With DFT-PBEsol, we obtain for 10H-ZnS (-1% [11-20] uniaxial strain) a conduction-band effective mass of 0.17 m_e. Experimentally, unstrained ZnS (hexagonal (C6v)) has an electron mass of 0.28 m_e (single crystal).
Calculations on NbGe2 (I4/mmm) with DFT-PBEsol yield a formation energy per atom of -0.37 eV/atom. In experiments on NbGe2 (hexagonal, P6222), the formation enthalpy is -87.1 kJ/mol (298 K, derived from disproportionation temperature and thermodynamic data).
Calculations on AlYO3 (R32) (uniaxial ε_[1-100] = +2.4%, ε⊥ = 0) with DFT-r2SCAN yield a calculated energy gap of 4.64 eV.
Calculations on ScGaO3 (R3) (using the GaAlO3 cell parameters) with DFT-PBEsol yield a mean NN distance of 1.890 Å and an average nearest-neighbor distance at the 6-coordinate Sc site of 2.042 Å.